* 24R-CSi, under an applied pressure of 16 GPa: PBE calculated minimum direct band gap 2.803 eV; vs observed: CSi (3C, F-43m) at ambient pressure: smallest direct gap 6.0 eV (298 K)
* anatase (O2Ti), +2% equibiaxial strain in (001): PBEsol+D3(BJ) calculated minimum direct band gap 2.353 eV; vs observed: unstrained O2Ti (anatase, I41/amd): smallest direct gap 3.5 eV